Rb2 Se5 Si2 (No. 15), -1.2% biaxial strain in the (001) plane by r2SCAN => longest Si–neighbour distance in the first coordination sphere 2.319 angstrom, strain perpendicular to the (001) plane 0.616 %
Ge1 Ni2 Si1 (No. 11), +2% biaxial strain in the (001) plane by r2SCAN => longest Si–neighbour distance in the first coordination sphere 2.434 angstrom, strain perpendicular to the (001) plane -1.893 %
orthorhombic SiSe2 by r²SCAN+D3(BJ) => longest Si–neighbour distance in the first coordination sphere 2.281 angstrom
Ge3 Si3 Sn4 (No. 44), -1.5% biaxial strain in the (001) plane by r2SCAN => longest Si–neighbour distance in the first coordination sphere 2.578 angstrom, strain perpendicular to the (001) plane 1.215 %
C1 Ge1 Si1 (No. 46), at 6 GPa by r2SCAN => longest Si–neighbour distance in the first coordination sphere 1.901 angstrom, volumetric strain -5.040 %
Mo2 Si4 Ta1 Ti1 (No. 25) by r2SCAN => longest Si–neighbour distance in the first coordination sphere 3.123 angstrom
C2 Si2 Ta1 Ti3 (No. 25), at 6 GPa by r2SCAN => longest Si–neighbour distance in the first coordination sphere 3.044 angstrom, volumetric strain -3.372 %
CaIrO3-type MgSiO3 by HSE06 => longest Si–neighbour distance in the first coordination sphere 1.800 angstrom